formula; system; theory; remark; enthalpy of reaction at 298 K [kJ/mol]
gas-phase reaction Ir(EtCp)(chd) → Ir(cyclo[C(CH2)CHCHCHCH])(chd) + CH3; chd: 1,3-cyclohexadiene; r2SCAN+rVV10//PBE0-D3(BJ); not checked against measurements; 298.9